{"compound": "FeCrTeO6", "space_group": "P42nm", "method": "r2SCAN+U, quasi-harmonic to first order", "directionally averaged coefficient of linear thermal expansion α_L at 300 K from r2SCAN+U [10⁻⁶/K]": 4.7, "r2SCAN+U mean CLTE, 300 K to 1000 K [10⁻⁶/K]": 6.3, "Grüneisen γ (r²SCAN+U, 300 K)": 1.04, "isochoric thermal pressure coefficient γ_V at 300 K from r2SCAN with a Hubbard U correction [MPa/K]": 2.89}
{"compound": "double perovskite Ca2NiWO6", "method": "r2SCAN+U, quasi-harmonic to first order", "directionally averaged coefficient of linear thermal expansion α_L at 300 K from r2SCAN+U [10⁻⁶/K]": 9.2, "r2SCAN+U mean CLTE, 300 K to 1000 K [10⁻⁶/K]": 10.6, "Grüneisen γ (r²SCAN+U, 300 K)": 1.54, "isochoric thermal pressure coefficient γ_V at 300 K from r2SCAN with a Hubbard U correction [MPa/K]": 4.30}
{"compound": "orthorhombic BaTm2NiO5", "space_group": "Immm, No. 71", "method": "r2SCAN+U, quasi-harmonic to first order", "directionally averaged coefficient of linear thermal expansion α_L at 300 K from r2SCAN+U [10⁻⁶/K]": 11.4, "r2SCAN+U mean CLTE, 300 K to 1000 K [10⁻⁶/K]": 12.61, "Grüneisen γ (r²SCAN+U, 300 K)": 1.99, "isochoric thermal pressure coefficient γ_V at 300 K from r2SCAN with a Hubbard U correction [MPa/K]": 5.17}
{"compound": "orthorhombic SrCu3O4", "space_group": "Cmmm, No. 65", "method": "r2SCAN+U, quasi-harmonic to first order", "directionally averaged coefficient of linear thermal expansion α_L at 300 K from r2SCAN+U [10⁻⁶/K]": 12.0, "r2SCAN+U mean CLTE, 300 K to 1000 K [10⁻⁶/K]": 13.3, "Grüneisen γ (r²SCAN+U, 300 K)": 0.97, "isochoric thermal pressure coefficient γ_V at 300 K from r2SCAN with a Hubbard U correction [MPa/K]": 2.47}
{"compound": "cubic MnSc2O4", "space_group": "Fd-3m, No. 227", "method": "r2SCAN+U, quasi-harmonic to first order", "directionally averaged coefficient of linear thermal expansion α_L at 300 K from r2SCAN+U [10⁻⁶/K]": 6.4, "r2SCAN+U mean CLTE, 300 K to 1000 K [10⁻⁶/K]": 7.8, "Grüneisen γ (r²SCAN+U, 300 K)": 1.13, "isochoric thermal pressure coefficient γ_V at 300 K from r2SCAN with a Hubbard U correction [MPa/K]": 2.94}
{"compound": "triclinic MnSb4O12", "space_group": "P1, No. 1", "method": "r2SCAN+U, quasi-harmonic to first order", "directionally averaged coefficient of linear thermal expansion α_L at 300 K from r2SCAN+U [10⁻⁶/K]": 5.8, "r2SCAN+U mean CLTE, 300 K to 1000 K [10⁻⁶/K]": 7.4, "Grüneisen γ (r²SCAN+U, 300 K)": 0.83, "isochoric thermal pressure coefficient γ_V at 300 K from r2SCAN with a Hubbard U correction [MPa/K]": 2.10}
{"compound": "orthorhombic YMoO3", "space_group": "Pnma, No. 62", "method": "r2SCAN+U, quasi-harmonic to first order", "directionally averaged coefficient of linear thermal expansion α_L at 300 K from r2SCAN+U [10⁻⁶/K]": 7.7, "Grüneisen γ (r²SCAN+U, 300 K)": 1.55, "isochoric thermal pressure coefficient γ_V at 300 K from r2SCAN with a Hubbard U correction [MPa/K]": 4.10, "α_a(300 K) from r2SCAN+U [10⁻⁶/K]": 0.4, "α_b at 300 K from r2SCAN+U [10⁻⁶/K]": 4.9, "c-axis thermal expansion coefficient at 300 K (r2SCAN+U) [10⁻⁶/K]": 17.8}